Calculated properties

When MgNd2Ni2 (space group P4/mbm) is calculated with r2SCAN, the formation energy per atom is -0.25 eV per atom. When the (110) surface of CrRu2Zn (space group P4/mmm) (4.1 Å film) is calculated with HISS (remark: doubtful: it includes the strain energy of another functional's geometry), the surface energy per unit area is 2.72 J m-2.